First-principles data

We ran r²SCAN+rVV10//rev-vdW-DF2 on the reaction 2 AlH3(N(CH3)3)(g) + NiCp(NO)(g) → NiAl(s) + AlCp(g) + 2 N(CH3)3(g) + 1/2 H2(g) + NH3(g) + H2O(g) (remark: this method missed its lab check, putting depositions too far uphill) and found that its electronic energy of reaction is -3.92 eV, its Gibbs free energy change at 200 °C for gaseous reactants and products each at 1 bar is -5.23 eV, its Gibbs free energy change at 300 °C for gaseous reactants and products each at 1 bar is -5.56 eV and its Gibbs free energy change at 400 °C for gaseous reactants and products each at 1 bar is -5.89 eV.

When Co(s) growth from the gas-phase reactants Co(CH2CHCH2)(CO)3 + 3 HCOOH with 9 CO and 11/2 H2 as gaseous by-products is calculated with rev-vdW-DF2 (remark: this method missed its lab check, putting depositions too far uphill), the electronic energy of reaction is 9.81 eV, the Gibbs free energy change at 200 °C for gaseous reactants and products each at 1 bar is 1.40 eV, the Gibbs free energy change at 300 °C for gaseous reactants and products each at 1 bar is -0.03 eV and the Gibbs free energy change at 400 °C for gaseous reactants and products each at 1 bar is -1.46 eV.

We ran r²SCAN+rVV10//rev-vdW-DF2 on Ti(C6H6)2(g) + 3 SiH2Cl2(g) → TiSi(s) + 2 C6H6(g) + 2 SiHCl3(g) + 2 H2(g) (remark: this method missed its lab check, putting depositions too far uphill) and found that its electronic energy of reaction is -1.69 eV, its Gibbs free energy change at 200 °C for gaseous reactants and products each at 1 bar is -2.72 eV, its Gibbs free energy change at 300 °C for gaseous reactants and products each at 1 bar is -2.92 eV and its Gibbs free energy change at 400 °C for gaseous reactants and products each at 1 bar is -3.13 eV.

We ran r²SCAN+rVV10//rev-vdW-DF2 on the reaction Rh(cod)Cp(g) + 23/2 O3(g) → Rh(s) + 13 CO2(g) + 17/2 H2O(g) (cod: 1,5-cyclooctadiene) (remark: this method missed its lab check, putting depositions too far uphill) and found that its electronic energy of reaction is -91.85 eV, its Gibbs free energy change at 200 °C for gaseous reactants and products each at 1 bar is -97.57 eV, its Gibbs free energy change at 300 °C for gaseous reactants and products each at 1 bar is -98.87 eV and its Gibbs free energy change at 400 °C for gaseous reactants and products each at 1 bar is -100.14 eV.